DFT results

Compound	Case	Functional	Remark	Potential energy V (zero for the slab at rest with the projectile far away) [eV]
F-passivated 2×1 Si(100) surface with each dimer atom capped by a single F	one impact of a neutral 50 eV Ar atom, incident along the normal, on a line that passes 1.31 Å from Si 2.5 Å below the top and 0.63 Å from Si 3.9 Å below the top, slab at 0 K, at the moment of the greatest force on the projectile	r2SCAN+rVV10 on r2SCAN geometries	not checked against measurements; one trajectory, not a mean	23.28
bare Pt(111)	one impact of a neutral 6.8 eV Xe atom, incident at 30° from the normal, on a line that passes 1.73 Å from Pt at the top and 1.21 Å from Pt at the top, slab at 0 K, at the moment of the greatest force on the projectile	RPBE on r2SCAN geometries	not checked against measurements; one trajectory, not a mean	4.83
rearranged form of amorphous SiO2 with F	one impact of a neutral 35 eV Ar atom, incident along the normal, aimed at a point 0.1 Å from the middle of the widest gap between the top atoms, on a line that passes 1.84 Å from F 0.5 Å below the top and 1.56 Å from O 1.2 Å below the top, slab at 0 K, at the moment of the greatest force on the projectile	r2SCAN+rVV10 on r2SCAN geometries	not checked against measurements; one trajectory, not a mean; a learned potential made the glass	16.78